First-principles data

monoclinic C2H4Sb4 [P21/c], +1% biaxial strain in the (010) plane
functional: HSE12s
computed energy band gap: 0.00 eV

rhombohedral Ge2O3H2 [R-3]
functional: r²SCAN+D3(BJ)
median optical transition energy: 10.49 eV

pyrite-type PbO2, -1% biaxial strain in the (001) plane
functional: WC
E_strained − E_unstrained: 1.636 meV/atom
average in-plane stress (σxx + σyy)/2 (tensile > 0): -1.935 GPa

rhombohedral GaAl3BAs5 [R3m], R3m order with 21% unlike pairs
functional: GFN1-xTB (tight binding)
remark: doubtful: it includes the strain energy of another functional's geometry
total energy with respect to the R3m configuration with 14% unlike-atom pairs: -6.418 meV/atom

tetragonal CoCuAuNi2 [P4mm], +1.6% biaxial strain in the (001) plane, other dimensions held
functional: DFT-PBEsol
mean nearest-neighbour (NN) spacing: 2.509 Å
smallest first-neighbour distance of gold: 2.692 Å
maximum first-shell bond length around gold: 2.741 Å

Zr4Ir2Co [R-3m], +1% biaxial strain in the (0001) plane
functional: DFT-r2SCAN
average DOS within approximately ±0.2 eV of the Fermi level: 0.517 states/eV per atom
spin polarization ratio near the Fermi energy: 29.61 %
largest single-site spin moment (m_max): 1.516 μ_B

LiNO3 [R-3c], +1.5% uniaxial strain along [1-100], other dimensions held
functional: DFT-PBEsol
remark: doubtful
hole effective mass (harmonic mean over directions): 3.545 m0

Ta2Ru4CoNi [P4/mmm]
functional: AM05
average DOS within approximately ±0.2 eV of the Fermi level: 1.045 states/eV per atom

C2F6Zn [P21/c], at 2 GPa
functional: r²SCAN+D3(BJ)
mean atomic volume: 11.6 Å³/atom

AlNbO4 [P2/c]
functional: B3LYP
computed lowest direct bandgap: 5.210 eV

monoclinic HfPdNi2Si4 [Pm]
functional: DFT-r2SCAN
remark: doubtful: it relaxed to a cell whose proportions differ from the given one's by over 8%
heat of formation: -0.44 eV atom⁻¹

orthorhombic BeHgCdS3 [Imm2]
functional: DFT-PBEsol
mean atomic volume: 21.0 Å³/atom